calcium europium cobalt oxide (Ca$_{2}$EuCoO$_{5}$) [No. 99] | r2SCAN | largest atomic moment: 6.16 μB | magnetisation: 0.63 T | size of the spin polarisation at Fermi level: 100 % | lead of parallel spins over the best other order: 0.0 meV per magnetic atom
lithium cobalt titanium oxide (Li$_{4}$CoTiO$_{6}$) [No. 10] | r2SCAN+U | largest atomic moment: 0.95 μB | magnetisation: 0.00 T | lead of parallel spins over the best other order: -3 meV per magnetic atom
radium chromium fluoride (Ra$_{2}$CrF$_{6}$) [No. 139] | r2SCAN+U (remark: the magnetic order is undecided) | largest atomic moment: 3.09 μB | magnetisation: 0.32 T | lead of parallel spins over the best other order: 0.0 meV per magnetic atom
potassium iron titanium oxide (KFe$_{3}$TiO$_{7}$) [No. 149] | r2SCAN+U | largest atomic moment: 3.94 μB | magnetisation: 0.00 T | lead of parallel spins over the best other order: -248 meV per magnetic atom
sodium iridium oxide (Na$_{4}$IrO$_{4}$) [No. 47] | r2SCAN | largest atomic moment: 1.02 μB | magnetisation: 0.00 T | lead of parallel spins over the best other order: -45.6 meV per magnetic atom
gadolinium niobium hydride (GdNbH$_{8}$) [No. 15] | r2SCAN (remark: the magnetic order is undecided) | largest atomic moment: 6.84 μB | magnetisation: 0.95 T | size of the spin polarisation at Fermi level: 100 % | lead of parallel spins over the best other order: 0.0 meV per magnetic atom
intermetallic Cr$_{5}$Ga [No. 12] | HSE06+D3 | largest atomic moment: 3.09 μB | magnetisation: 0.00 T
CoRhPd2Sn4 [Pm] | r2SCAN | largest atomic moment: 1.42 μB | magnetisation: 0.00 T | size of the spin polarisation at Fermi level: 0.0 % | lead of parallel spins over the best other order: -3 meV per magnetic atom
RuLa$_{3}$O$_{4}$N$_{2}$ [No. 7] | r2SCAN | largest atomic moment: 1.25 μB | magnetisation: 0.00 T | lead of parallel spins over the best other order: -26 meV per magnetic atom
rhodium vanadium germanide (Rh$_{2}$VGe) [No. 139] | r2SCAN | largest atomic moment: 1.30 μB | magnetisation: 0.00 T | size of the spin polarisation at Fermi level: 0.0 % | lead of parallel spins over the best other order: -7 meV per magnetic atom
CrCsP$_{2}$S$_{7}$ [No. 5] | r2SCAN | largest atomic moment: 2.73 μB | magnetisation: 0.00 T | lead of parallel spins over the best other order: -6 meV per magnetic atom
manganese hafnium fluoride (MnHfF$_{6}$) [No. 31] | r2SCAN+U | largest atomic moment: 4.28 μB | magnetisation: 0.00 T | lead of parallel spins over the best other order: -4 meV per magnetic atom